DFT results

r2SCAN molecular dynamics predicts that the recoil ejection of SiO2(OH)2 from the surface of Si0.5Ge0.5(100)-(2 × 1) with singly H-capped dimer atoms and 13.1 × 10¹⁴ cm⁻² of added O (kick along the outward normal to the group SiO2(OH)2 as a whole with ligands that it shared with its neighbours, which has 1 O-Ge and 1 O-Si bonds to the surface and whose Si lies 1.80 Å below the highest atom, 1.22 nm² cell at 0 K, one trajectory after a recoil of 12.43 eV, the departing fragment being the kicked atoms with any ligands that hung on them, less any that have broken away) (remark: may be off, as the trajectory didn't conserve energy well) has a force pulling the departing fragment back (at 11.8 fs) of 7.26 eV/Å, a force pulling the departing fragment back (at 23.8 fs) of 7.70 eV/Å, a force pulling the departing fragment back (at 40.3 fs) of 5.20 eV/Å, a force pulling the departing fragment back (at 65.54 fs) of 5.50 eV/Å, a force pulling the departing fragment back (at 112.96 fs) of -2.09 eV/Å and a force pulling the departing fragment back (at 164.82 fs) of 0.19 eV/Å. r2SCAN molecular dynamics gives the recoil ejection of Zr from the surface of fluorinated m-ZrO2 (001) bearing 7.5 bridge-bonded F per nm² (kick along the outward normal to the Zr atom, which has 4 Zr-O and 2 Zr-F bonds to the surface and lies 1.14 Å below the highest atom, 1.07 nm² cell at 0 K, one trajectory after a recoil of 13.94 eV, the departing fragment being the kicked atoms with any ligands that hung on them, less any that have broken away) a force pulling the departing fragment back (at 9.81 fs) of 6.29 eV/Å, a force pulling the departing fragment back (at 21.28 fs) of 4.84 eV/Å, a force pulling the departing fragment back (at 34.53 fs) of 4.74 eV/Å, a force pulling the departing fragment back (at 47.63 fs) of 3.53 eV/Å, a force pulling the departing fragment back (at 68.25 fs) of 5.28 eV/Å and a force pulling the departing fragment back (at 98.56 fs) of 1.17 eV/Å. r2SCAN molecular dynamics predicts that the recoil ejection of Hf from the surface of adsorbate-free monoclinic HfO2(-111) (kick 25° from the outward normal at a random open azimuth to the Hf atom, which has 6 Hf-O bonds to the surface and lies 0.91 Å below the highest atom, 1.31 nm² cell at 0 K, one trajectory after a recoil of 28.91 eV, the departing fragment being the kicked atoms with any ligands that hung on them, less any that have broken away) (remark: may be off, as the trajectory didn't conserve energy well) has a force pulling the departing fragment back (at 304.28 fs) of -2.67 eV/Å and a force pulling the departing fragment back (at 346.73 fs) of 0.02 eV/Å.